transition-state theory on r2SCAN+rVV10 (no better than guessing on published processes) predicts that the initial uptake of dicarbonyl(cyclopentadienyl)cobalt with no inhibitor on Co(0001) (clean) vs. a-SiO2 (4.1 OH nm⁻²) (10 Pa precursor partial pressure) (remark: this method missed its lab check on sticking probabilities; first steps on ideal surfaces, not a film's selectivity; one patch of a glass that a learned potential made; the slab has a lower form; this approach missed its lab check on selectivity; uptake on Co(0001) may be too high; uptake on SiO2 may be too low) has a log10 of the Co(0001)/SiO2 uptake rate ratio at 150 °C of 17.9, a log10 of the Co(0001)/SiO2 uptake rate ratio at 250 °C of 15.4 and a log10 of the Co(0001)/SiO2 uptake rate ratio at 350 °C of 13.6.